Computed values

At the MS1 level, InTi4SiC2 in P-6m2 shows an enthalpy of formation of -0.76 eV atom⁻¹. According to DFT (PBEsol), NiGdSi in I41md has a crystal density of 7.545 g/cc, an average nearest-neighbor distance of 2.509 Å, a cell parameter a of 3.978 Å, a unit cell dimension c of 13.57 Å and a mean distance between the gadolinium site and the 12 closest atoms of 3.026 Å. At the DFT (r2SCAN) level, B2 MnNi in Pm-3m ((001) in-plane biaxial strain of -0.5%) shows a magnetic moment per atom of 2.42 Bohr magnetons per atom. According to HSE12, C6H3F3 in C2/c has a CBM effective mass of 2.79 m₀. At the PBEsol+DMFT level, Sc2MnIr3 in P-3m1 shows a maximum PM-phase persistent d-shell moment of 3.932 μB and a largest unscreened (instantaneous) d-shell local moment of 4.041 μB. At the MACE-MPA-0 (machine-learned potential) level, BaTeP2O8 in C2/m (remark: without LO-TO splitting) shows a highest-frequency Γ mode without LO–TO splitting of 1095 1/cm. At the r2SCAN+rVV10 level, LiNbO3-type TiMgO3 ((0001) in-plane biaxial strain of -1%) shows a CBM effective mass of 1.86 m₀. According to vdW-DF-C09, Fe2S2ClI in Pmm2 has a N(E) within ~0.2 eV of EF of 1.417 states/eV per atom, a spin polarization P close to the Fermi level of -86.16 % and a maximum atom-resolved spin moment of 0.875 μB. According to DFT (LDA), Y2ZnHfO6 in C2/m (remark: doubtful: it includes the strain energy of another functional's geometry) has an enthalpy of formation of -3.37 eV atom⁻¹. At the r2SCAN+SOC level, Zn6HgSe7 in R3m shows a hole effective mass (harmonic mean over directions) of 0.316 m₀. According to DFT (r2SCAN), Pd2CoTi3Ge3 in Amm2 (+1% biaxial (001) strain at constant perpendicular cell length) has an average nearest-neighbor distance of 2.490 Å, a shortest bond length from Ti to its first coordination sphere of 2.654 Å and a largest Ti–ligand distance in the first coordination shell of 3.445 Å. At the HSE06+D3(BJ) level, Pt2TaS2Se4 in P3m1 (under uniaxial strain of -1% in the [11-20] direction) shows a N(E) within ~0.2 eV of EF of 0.187 states/eV per atom. At the DFT (LDA) level, Ag6PO5Br in F-43m shows a volume per atom of 15.3 A^3/atom. At the DFT (PBEsol) level, HfZrNi2Au2Al2 in P3m1 shows a reflectance R at λ = 589 nm of 46.06 %, a 589 nm refractive index of 3.658, an optical constant k at λ = 589 nm of 2.331, a 193 nm refractive index of 1.609 and an optical constant k at λ = 193 nm of 2.156. According to optB86b-vdW, MoTa2W6Nb3 in Immm (under 4.5 GPa pressure) has a N(E) within ~0.4 eV of EF of 0.565 states/eV per atom. According to PET-MAD-S 1.6 (machine-learned potential), B4PBiSb2 in Pmm2 has a bulk elastic modulus of 109 GPa. According to MS0, Pd4MnSc5 in P4/mmm (without spin polarization) has a N(E) within ~0.4 eV of EF of 0.786 states/eV per atom. According to DFT (LDA), Pt3S3Se2Te in P3m1 (remark: doubtful: it includes the strain energy of another functional's geometry) has an enthalpy of formation of -0.02 eV atom⁻¹. At the PET-OMat-S (machine-learned potential) level, Al7P2BiSb4 in R3m shows an elastic stiffness coefficient c44 of 25.97 GPa, a polycrystalline Poisson's ratio ν (Hill average) of 0.266, a longitudinal sound velocity vl (polycrystalline) of 4.749 km/s, a transverse elastic wave velocity in the polycrystal of 2.681 km/s and a Debye temperature from elastic constants of 293.1 K. At the hybrid DFT (HSE06) level, Pt2CoW2Si4 in P3m1 shows an enthalpy of formation of 0.05 eV atom⁻¹. According to revTPSS, Mo2As2P in Cm (remark: doubtful: it includes the strain energy of another functional's geometry) has an enthalpy of formation of -0.33 eV atom⁻¹. At the DFT (r2SCAN) level, TiCuAgF8 in P3m1 (at 4 GPa) shows a volume per atom of 12.4 A^3/atom. At the r2SCAN+rVV10 level, InB2N3 in P63/m (under 2 GPa pressure) shows a volume per atom of 10.5 A^3/atom. According to PET-MAD-S 1.6 (machine-learned potential), BeCd5Te6 in P3m1 (+2.4% biaxial strain in the (11-20) plane) has a volume per atom of 33.9 A^3/atom.